Calculated properties

With PBEsol, we obtain for an Al-for-As substitution (AlAs) in As2ScY2 in P4/mbm (1/12 substitution) a substitutional energy of 2.41 eV.
Calculations on a Sr-for-Cs substitution (SrCs) (5-fold site) in Cs3MnO3 in P1 (1/12 substitution) with r²SCAN yield a substitutional energy of -0.70 eV.